* Sr2Ga3Al5 in Ibam: r²SCAN colour CIELAB (L*) 82, colour CIELAB (a*) 1, colour CIELAB (b*) -3, colour CIELAB (C*) 3
* Ga$_{2}$MgSiN$_{4}$ in I$\bar{4}$2m, No. 121: r²SCAN shear modulus 111 GPa, Young's modulus 280 GPa, Poisson ratio 0.26, density 4.70 g/cm³, hydrostatic bulk modulus 194 GPa, universal anisotropy index 1.3
* AlPt$_{5}$Sc in P4/mmm, No. 123: r²SCAN quadrupole coupling size (Al) 0.179 MHz, highest NQR line (Al) 0.054 MHz
* BiSr$_{2}$S$_{4}$ in Pbam, No. 55: r2SCAN+rVV10 reflectance (450 nm) 20 %, reflectance (550 nm) 17 %, reflectance (633 nm) 12 %, reflectance (650 nm) 13 %
* CdTlK$_{2}$Cl$_{5}$ in Immm, No. 71: r2SCAN+rVV10 electron mass (along a) 0.84 m_e, electron mass (along b) 1.8 m_e, electron mass (along c) 5.7 m_e
* Pd$_{4}$MoV in P4/mmm, No. 123: r²SCAN electrons per atom (filled shells, V 3d) 3.8, band centre from the Fermi level (filled shells, V 3d) -1.88 eV, electrons per atom (filled shells, Mo 4d) 5.1, band centre from the Fermi level (filled shells, Mo 4d) -2.76 eV, electrons per atom (filled shells, Pd 4d) 9.2, band centre from the Fermi level (filled shells, Pd 4d) -3.33 eV
* HfCrAgSe$_{4}$ in Imma, No. 74: r²SCAN volume 23.6 Å³/atom
* Al$_{2}$SiS in I$\bar{4}$2d, No. 122: r2SCAN shifted to the HSE06 gap refractive index at long wavelengths 2.92, electronic permittivity 8.50, refractive index at 589 nm 3.32, birefringence at long wavelengths 0.071, birefringence at 589 nm 0.111, onset of direct absorption at 1 per μm 2.32 eV